ZrMn2Co2Cu (Imm2) by PBEsol+DMFT (remark: not the ground state) → maximum long-time d-shell magnetic moment in the paramagnetic phase 1.637 Bohr magnetons, largest instantaneous d-shell magnetic moment 2.491 Bohr magnetons
SrPdAuSi2 (I-4m2), [110] axis strained uniaxially by -2.4% by PBEsol+DMFT → maximum long-time d-shell magnetic moment in the paramagnetic phase 0.003 Bohr magnetons, largest instantaneous d-shell magnetic moment 0.679 Bohr magnetons, effective mass enhancement 1.005
Nb2AlC (R-3m) by PBEsol+DMFT → maximum long-time d-shell magnetic moment in the paramagnetic phase 0.099 Bohr magnetons, largest instantaneous d-shell magnetic moment 1.697 Bohr magnetons, effective mass enhancement 1.083
shandite-type Ni3In2Se2, under biaxial strain of -1.5% in the (11-20) plane by PBEsol+DMFT → maximum long-time d-shell magnetic moment in the paramagnetic phase 0.081 Bohr magnetons, largest instantaneous d-shell magnetic moment 0.980 Bohr magnetons, effective mass enhancement 1.286
L12 NbCo3 by PBEsol+DMFT → maximum long-time d-shell magnetic moment in the paramagnetic phase 0.233 Bohr magnetons, largest instantaneous d-shell magnetic moment 1.729 Bohr magnetons, effective mass enhancement 1.509
Rb2VI3F (Immm) by PBEsol+DMFT → maximum long-time d-shell magnetic moment in the paramagnetic phase 2.992 Bohr magnetons, largest instantaneous d-shell magnetic moment 3.043 Bohr magnetons
BaCoNiSb2 (I-4m2) by PBEsol+DMFT → maximum long-time d-shell magnetic moment in the paramagnetic phase 0.712 Bohr magnetons, largest instantaneous d-shell magnetic moment 1.526 Bohr magnetons, effective mass enhancement 1.798
Zr2Ti2PbAs (I4mm) by PBEsol+DMFT → maximum long-time d-shell magnetic moment in the paramagnetic phase 0.324 Bohr magnetons, largest instantaneous d-shell magnetic moment 1.677 Bohr magnetons, effective mass enhancement 1.266
gamma′-Ni3Al (Pm-3m), +2.4% biaxial strain in the (110) plane by PBEsol+DMFT → maximum long-time d-shell magnetic moment in the paramagnetic phase 0.164 Bohr magnetons, largest instantaneous d-shell magnetic moment 1.006 Bohr magnetons, effective mass enhancement 1.707
YRu2P2 (Fmmm) by PBEsol+DMFT → maximum long-time d-shell magnetic moment in the paramagnetic phase 0.017 Bohr magnetons, largest instantaneous d-shell magnetic moment 1.440 Bohr magnetons, effective mass enhancement 1.071
Sc6AlFeO2 (Fm-3m) by PBEsol+DMFT → maximum long-time d-shell magnetic moment in the paramagnetic phase 2.477 Bohr magnetons, largest instantaneous d-shell magnetic moment 2.722 Bohr magnetons
vanadium(II) sulfide (Pnma), under biaxial strain of +1% in the (001) plane, other dimensions fixed by PBEsol+DMFT → maximum long-time d-shell magnetic moment in the paramagnetic phase 0.440 Bohr magnetons, largest instantaneous d-shell magnetic moment 1.897 Bohr magnetons, effective mass enhancement 1.514
MnLi5 (Cmmm) by PBEsol+DMFT (remark: not the ground state) → maximum long-time d-shell magnetic moment in the paramagnetic phase 3.900 Bohr magnetons, largest instantaneous d-shell magnetic moment 3.928 Bohr magnetons
Ti3AlC (Pm-3m) by PBEsol+DMFT → maximum long-time d-shell magnetic moment in the paramagnetic phase 0.130 Bohr magnetons, largest instantaneous d-shell magnetic moment 1.602 Bohr magnetons, effective mass enhancement 1.187
MgMnPt2 (Pmmm), +0.75% uniaxial strain along [110] by PBEsol+DMFT → maximum long-time d-shell magnetic moment in the paramagnetic phase 3.962 Bohr magnetons, largest instantaneous d-shell magnetic moment 4.053 Bohr magnetons
NiMn (Pmmn) by PBEsol+DMFT → maximum long-time d-shell magnetic moment in the paramagnetic phase 1.216 Bohr magnetons, largest instantaneous d-shell magnetic moment 2.367 Bohr magnetons, effective mass enhancement 2.281